gaseous HfF4(PH3) (name: tetrafluoro(phosphine)hafnium) was studied in ωB97X-D3(BJ), where its shortest centre–ligand Hf–F bond distance equals 1.913 Å, its max. central atom-ligand distance d(Hf-F) equals 1.924 Å, its Hf–P distance equals 2.870 Å, its smallest F–Hf–F bond angle equals 101 degrees, its θ_max(F–Hf–F) equals 116 degrees and its minimum bond angle θ(F–Hf–P) equals 79 degrees.

Within ωB97X-D3(BJ), gaseous HfF3(NH3) (name: amminetrifluorohafnium) is found to have a shortest centre–ligand Hf–F bond distance of 1.923 Å, a max. central atom-ligand distance d(Hf-F) of 1.941 Å, a Hf–N distance of 2.399 Å, a smallest F–Hf–F bond angle of 108 degrees, a θ_max(F–Hf–F) of 133 degrees and a minimum bond angle θ(F–Hf–N) of 79 degrees.

gaseous HfF4(AsH3)⁺ (doublet, in loosely held pieces, cation of: (arsine)tetrafluorohafnium) was studied in ωB97X-D3(BJ), where its shortest Hf–F distance equals 1.885 Å and its Hf–As distance equals 4.435 Å.

Within ωB97X-D3(BJ), gaseous HfF4(thf) (name: tetrafluoro(tetrahydrofuran)hafnium) is found to have a shortest centre–ligand Hf–F bond distance of 1.918 Å, a max. central atom-ligand distance d(Hf-F) of 1.929 Å, a Hf–O distance of 2.284 Å, a smallest F–Hf–F bond angle of 99 degrees, a θ_max(F–Hf–F) of 121 degrees and a minimum bond angle θ(F–Hf–O) of 80 degrees.

gaseous HfF4(OH2) was studied in PBE0-D3(BJ), where its shortest Hf-F bond length (center to ligand) equals 1.895 Å, its longest Hf–F distance from central atom to ligand equals 1.915 Å, its d_Hf-O (central atom-ligand bond) equals 2.363 Å, its IAO atomic charge at the Hf center equals 1.93 e and its q(Hf) of the central atom from Bader analysis equals 2.83 e.

gaseous HfF4(thf)⁻ (doublet, anion of: tetrafluoro(tetrahydrofuran)hafnium) was studied in ωB97X-D3(BJ) (remark: the ion is at best metastable), where its shortest centre–ligand Hf–F bond distance equals 1.978 Å, its max. central atom-ligand distance d(Hf-F) equals 1.993 Å, its Hf–O distance equals 2.553 Å, its smallest F–Hf–F bond angle equals 88 degrees, its θ_max(F–Hf–F) equals 168 degrees and its minimum bond angle θ(F–Hf–O) equals 79 degrees.

Within ωB97X-D3(BJ), gaseous HfF4(NCMe)⁺ (doublet, rearranged, cation of: (acetonitrile)tetrafluorohafnium) is found to have a shortest Hf–F distance of 1.872 Å and a Hf–N distance of 2.209 Å.